Relaxed structures from a DFT study of these cases, among others:
- the reaction HCl(g) → HCl(surface, split or whole) on initially bare amorphous Al2O3, after adsorbing 0.9 HCl per nm²
- the reaction HCl(g) → HCl(surface, split or whole) on initially bare amorphous Al2O3, after adsorbing 2.7 HCl per nm²
- the removal of one surface atom as AlCl3(g) on initially bare amorphous Al2O3, after adsorbing 2.7 HCl per nm²
- the removal of one surface atom as H2O(g) on initially bare amorphous Al2O3, after adsorbing 2.7 HCl per nm²
- the reaction HCl(g) → HCl(surface, split or whole) on initially bare amorphous Al2O3, after adsorbing 5.4 HCl per nm²
- the removal of one surface atom as AlCl3(g) on initially bare amorphous Al2O3, after adsorbing 5.4 HCl per nm²
- the removal of one surface atom as H2O(g) on initially bare amorphous Al2O3, after adsorbing 5.4 HCl per nm²
- the reaction HCl(g) → HCl(surface, split or whole) on initially bare amorphous Al2O3, after adsorbing 7.2 HCl per nm²

They can include metastable forms and reference structures, such as a clean host or a free molecule. Learned potentials proposed many of the starting structures, and made any amorphous part.

The surface at one coverage (Al36Cl16H22O57), relaxed in r2SCAN+rVV10 with the first 52 atoms held:
131
Lattice="10.3634 0 0 -0.0736 10.699 0 0 0 30" pbc="T T F"
H 0.559 4.656 2
H 9.607 0.713 2.199
H 5.632 10.403 2.731
O 0.467 5.129 2.829
O 9.748 10.666 2.761
H 9.216 6.821 3.071
O 5.081 10.394 3.52
H 5.85 3.325 3.611
H 1.074 0.032 3.696
O 8.667 6.339 3.703
O 9.895 2.857 3.856
O 7.309 9.059 3.923
O 7.394 1.112 4.008
O 5.21 2.731 4.013
O 2.407 3.369 4.13
Al 9.449 4.684 4.081
Al 1.776 5.05 4.104
O 2.843 6.349 4.106
Al 8.641 10.293 4.097
O 1.708 0.529 4.281
Al 1.059 2.227 4.485
Al 5.694 1.061 4.626
O 7.882 4.029 4.639
O 9.609 8.793 4.656
Al 8.473 2.212 4.85
Al 5.698 9.097 4.78
Al 8.071 7.672 4.858
O 3.776 9.044 5.201
Al 3.864 3.176 5.336
O 0.419 4.942 5.326
O 9.387 0.712 5.424
Al 3.141 7.388 5.432
O 4.031 1.361 5.509
O 6.329 7.542 5.528
Al 2.936 10.63 5.5
O 5.972 10.427 5.972
Al 6.879 4.149 6.114
O 0.801 2.328 6.245
O 5.134 4.168 6.174
Al 10.305 8.272 6.16
O 1.593 7.613 6.329
O 9.011 7.104 6.36
O 7.605 2.534 6.503
O 2.728 4.054 6.619
Al 0.226 0.58 6.739
O 4.096 6.629 6.674
Al 0.954 4.024 6.781
O 1.936 10.629 6.955
O 7.274 5.504 7.122
Al 5.875 6.843 7.183
O 9.971 9.604 7.252
Al 4.009 4.947 7.604
Al 5.901 10.258 7.731
Al 8.879 6.159 7.814
O 10.115 4.806 7.917
Al 8.196 1.966 8.051
Al 1.81 7.149 8.06
O 6.174 8.47 8.078
O 9.868 1.403 8.243
O 4.456 0.224 8.375
O 7.184 0.622 8.598
O 5.321 5.764 8.6
O 0.141 7.401 8.636
O 2.851 8.48 8.576
O 2.159 5.528 8.712
Al 2.564 10.374 8.691
O 4.854 3.348 8.759
Al 10.052 9.121 8.94
O 2.465 1.552 9.127
O 7.825 3.372 9.144
Al 4.18 1.81 9.181
Al 6.248 4.372 9.228
O 7.985 6.72 9.277
H 3.296 8.307 9.418
Al 0.637 4.899 9.499
O 0.874 10.278 9.49
Al 6.998 8.27 9.649
Al 0.772 1.428 9.68
O 8.512 9.29 9.762
O 0.368 3.186 9.967
Al 7.701 0.04 10.288
O 6.111 9.785 10.392
O 3.204 9.92 10.543
Al 9.007 3.343 10.564
O 8.727 1.484 10.726
O 9.602 5.165 10.724
O 4.874 1.444 10.87
O 6.86 4.754 10.922
Al 8.028 6.183 10.982
H 2.428 9.911 11.124
O 6.684 7.397 11.195
Cl 3.996 5.303 11.291
Al 4.73 10.364 11.262
H 9.118 1.224 11.59
H 4.622 2.04 11.605
H 6.169 4.868 11.602
Cl 1.284 7.046 11.827
Cl 1.104 1.179 11.986
H 6.463 7.889 11.993
H 1.159 3.265 12.47
O 1.335 4.231 12.603
Al 10.271 5.455 12.606
O 8.778 6.499 12.562
Cl 7.977 10.255 12.663
Cl 8.861 3.427 12.854
Al 3.024 4.59 13.031
H 8.426 6.98 13.328
Cl 4.611 9.721 13.281
Cl 3.964 2.746 13.587
Cl 6.278 5.463 14.136
H 7.196 0.14 14.251
O 0.066 5.634 14.447
O 3.206 5.714 14.423
H 2.66 6.537 14.461
H 0.271 4.772 14.858
Cl 1.585 8.295 15.123
O 6.88 0.365 15.2
H 5.897 0.306 15.307
Cl 8.471 7.939 15.443
H 7.199 1.258 15.52
Al 4.676 5.786 15.505
Al -0.015 6.977 15.651
Cl 1.002 2.991 15.95
Cl 4.031 0.426 16.443
Cl 7.748 2.964 16.444
H 3.867 9.833 16.397
Cl 4.797 7.648 16.495
H 6.526 3.443 16.597
H 0.864 3.943 16.831
Cl 4.577 4.17 16.906
Cl 0.322 6.02 17.529

The surface at one coverage (Al36Cl16H22O57), relaxed in r2SCAN+rVV10 with the first 52 atoms held:
131
Lattice="10.3634 0 0 -0.0736 10.699 0 0 0 30" pbc="T T F"
H 0.559 4.656 2
H 9.607 0.713 2.199
H 5.632 10.403 2.731
O 0.467 5.129 2.829
O 9.748 10.666 2.761
H 9.216 6.821 3.071
O 5.081 10.394 3.52
H 5.85 3.325 3.611
H 1.074 0.032 3.696
O 8.667 6.339 3.703
O 9.895 2.857 3.856
O 7.309 9.059 3.923
O 7.394 1.112 4.008
O 5.21 2.731 4.013
O 2.407 3.369 4.13
Al 9.449 4.684 4.081
Al 1.776 5.05 4.104
O 2.843 6.349 4.106
Al 8.641 10.293 4.097
O 1.708 0.529 4.281
Al 1.059 2.227 4.485
Al 5.694 1.061 4.626
O 7.882 4.029 4.639
O 9.609 8.793 4.656
Al 8.473 2.212 4.85
Al 5.698 9.097 4.78
Al 8.071 7.672 4.858
O 3.776 9.044 5.201
Al 3.864 3.176 5.336
O 0.419 4.942 5.326
O 9.387 0.712 5.424
Al 3.141 7.388 5.432
O 4.031 1.361 5.509
O 6.329 7.542 5.528
Al 2.936 10.63 5.5
O 5.972 10.427 5.972
Al 6.879 4.149 6.114
O 0.801 2.328 6.245
O 5.134 4.168 6.174
Al 10.305 8.272 6.16
O 1.593 7.613 6.329
O 9.011 7.104 6.36
O 7.605 2.534 6.503
O 2.728 4.054 6.619
Al 0.226 0.58 6.739
O 4.096 6.629 6.674
Al 0.954 4.024 6.781
O 1.936 10.629 6.955
O 7.274 5.504 7.122
Al 5.875 6.843 7.183
O 9.971 9.604 7.252
Al 4.009 4.947 7.604
Al 5.861 10.17 7.648
Al 8.881 5.889 7.66
O 10.095 4.582 7.937
Al 8.16 1.597 7.968
Al 2.076 7.318 8.046
O 6.24 8.469 8.129
O 7.42 0.059 8.343
O 9.876 1.299 8.275
O 3.064 8.729 8.487
O 2.548 5.724 8.633
Al 2.646 10.601 8.611
O 4.619 0.141 8.657
O 5.272 5.932 8.675
O 4.348 3.511 8.788
O 0.535 7.645 8.875
Al 10.237 9.286 8.927
O 2.34 1.647 9.063
H 5.269 3.597 9.08
H 3.589 8.644 9.307
O 8.701 6.027 9.403
Cl 7.558 3.074 9.482
O 1.094 10.304 9.537
Al 7.199 9.054 9.583
Al 0.617 1.309 9.811
Al 9.693 4.539 9.897
O 8.893 8.727 9.904
Al 3.374 2.638 10.024
O 0.301 3.059 10.173
Al 5.261 6.38 10.346
Al 9.769 7.115 10.337
Al 5.043 0.114 10.427
Al 2.289 5.65 10.39
O 0.573 5.729 10.571
O 6.368 7.76 10.646
O 6.647 10.381 10.732
O 4.705 1.793 10.897
O 3.555 6.837 10.883
O 3.863 9.614 10.88
O 2.884 4.074 10.976
O 9.532 0.675 11.083
H 0.5 3.105 11.126
H 6.622 7.836 11.58
O 9.07 4.388 11.687
Al 7.951 0.329 11.839
H 10.18 0.486 11.794
H 4.891 2.092 11.808
H 8.327 3.79 11.849
Cl 5.869 4.969 11.819
Cl 1.865 1.407 11.925
H 2.711 3.893 11.924
Al 3.31 8.339 11.866
O 9.098 6.928 12.032
Cl 1.202 8.496 12.201
H 8.911 7.761 12.51
Cl 7.106 2.009 12.854
Al 9.506 5.492 13.089
Cl 8.091 9.485 13.288
Cl 1.262 5.054 13.474
Cl 4.5 8.155 13.644
Cl 3.993 2.971 14.035
H 8.519 3.483 14.16
O 8.616 4.437 14.318
H 4.412 6.265 14.545
Cl 10.174 1.507 14.582
H 4.357 4.56 14.67
Cl 9.32 6.969 14.945
O 4.452 5.501 15.171
H 2.754 2.947 15.448
H 5.303 5.56 15.695
Al 8.644 5.049 16.022
O 2.275 3.117 16.348
H 1.595 3.837 16.289
Al 9.27 1.126 16.495
H 1.79 2.324 16.729
Cl 7.829 2.799 16.737
Cl 8.094 10.066 16.757
Cl 6.853 5.883 16.9
Cl 0.027 4.885 17.261
Cl 0.534 1.262 17.902

The surface at one coverage (Al36Cl16H22O57), relaxed in r2SCAN+rVV10 with the first 52 atoms held:
131
Lattice="10.3634 0 0 -0.0736 10.699 0 0 0 30" pbc="T T F"
H 0.559 4.656 2
H 9.607 0.713 2.199
H 5.632 10.403 2.731
O 0.467 5.129 2.829
O 9.748 10.666 2.761
H 9.216 6.821 3.071
O 5.081 10.394 3.52
H 5.85 3.325 3.611
H 1.074 0.032 3.696
O 8.667 6.339 3.703
O 9.895 2.857 3.856
O 7.309 9.059 3.923
O 7.394 1.112 4.008
O 5.21 2.731 4.013
O 2.407 3.369 4.13
Al 9.449 4.684 4.081
Al 1.776 5.05 4.104
O 2.843 6.349 4.106
Al 8.641 10.293 4.097
O 1.708 0.529 4.281
Al 1.059 2.227 4.485
Al 5.694 1.061 4.626
O 7.882 4.029 4.639
O 9.609 8.793 4.656
Al 8.473 2.212 4.85
Al 5.698 9.097 4.78
Al 8.071 7.672 4.858
O 3.776 9.044 5.201
Al 3.864 3.176 5.336
O 0.419 4.942 5.326
O 9.387 0.712 5.424
Al 3.141 7.388 5.432
O 4.031 1.361 5.509
O 6.329 7.542 5.528
Al 2.936 10.63 5.5
O 5.972 10.427 5.972
Al 6.879 4.149 6.114
O 0.801 2.328 6.245
O 5.134 4.168 6.174
Al 10.305 8.272 6.16
O 1.593 7.613 6.329
O 9.011 7.104 6.36
O 7.605 2.534 6.503
O 2.728 4.054 6.619
Al 0.226 0.58 6.739
O 4.096 6.629 6.674
Al 0.954 4.024 6.781
O 1.936 10.629 6.955
O 7.274 5.504 7.122
Al 5.875 6.843 7.183
O 9.971 9.604 7.252
Al 4.009 4.947 7.604
Al 8.89 5.9 7.706
Al 5.768 10.23 7.675
O 10.117 4.597 7.935
Al 8.122 1.598 7.986
Al 2.055 7.267 8.036
O 9.846 1.295 8.239
O 6.157 8.532 8.153
O 4.45 0.353 8.428
O 7.289 0.121 8.508
O 3.049 8.675 8.547
O 4.573 3.431 8.613
O 2.565 5.7 8.627
Al 2.596 10.493 8.614
O 5.251 5.937 8.682
O 0.493 7.569 8.809
Al 10.207 9.2 8.908
H 5.366 3.751 9.075
O 2.393 1.52 9.233
Al 4.068 1.915 9.349
H 3.516 8.499 9.384
Cl 7.692 3.112 9.47
O 8.759 5.989 9.472
O 1.019 10.276 9.515
Al 7.172 9.132 9.603
Al 0.625 1.317 9.671
Al 9.774 4.495 9.928
O 8.864 8.716 9.891
O 0.512 3.057 10.111
H 1.431 3.346 10.442
Al 2.344 5.565 10.389
Al 5.242 6.419 10.352
Al 9.842 7.093 10.435
O 0.623 5.676 10.636
O 6.489 7.694 10.632
O 2.814 3.943 10.804
H 6.458 0.369 10.932
O 3.564 6.763 10.952
O 6.664 10.137 11.046
O 9.86 1.05 11.133
H 7.226 7.23 11.098
Cl 5.081 1.899 11.221
Cl 3.744 9.704 11.236
H 9.665 0.172 11.484
Cl 6.076 4.912 11.615
H 3.037 3.651 11.694
O 9.138 4.068 11.697
Cl 0.869 8.316 11.878
O 8.73 6.779 11.977
Al 9.667 2.46 12.246
Al 3.216 7.84 12.495
Al 5.992 9.356 12.533
H 8.659 7.57 12.566
Al 8.645 5.237 12.899
O 5.041 7.875 12.929
Cl 1.212 2.606 13.252
O 2.767 6.237 13.392
H 3.419 5.503 13.472
Cl 8.083 1.982 13.599
Cl 7.844 9.042 13.641
H 0.435 4.675 13.656
O 5.242 10.58 13.683
H 5.22 7.526 13.835
O 10.077 5.211 14.04
H 4.316 10.316 13.956
Cl 4.453 3.754 14.21
O 7.43 5.378 14.229
H 2.408 6.335 14.324
Cl 2.706 9.114 14.287
H 5.797 0.129 14.514
H 7.858 5.997 14.897
Al 5.983 4.86 15.226
Cl 5.245 6.801 15.771
Al 10.308 5.294 15.868
Cl 1.903 6.072 16.211
Cl 8.872 6.795 16.403
Cl 6.422 0.333 16.487
H 6.499 1.639 16.545
Cl 10.089 3.377 16.667
Cl 6.604 3.762 16.919
